Simulation summary

DD-RSH-CAM gives a scandium-for-aluminum substitution (Sc(Al)) in ordered Ga0.5Al0.5Sb (P-4m2, #115) (ordered alloy) a closest scandium–antimony distance, charge state 0 of 2.81 Å and a Sc off-site displacement, q = 0 of 0.03 Å.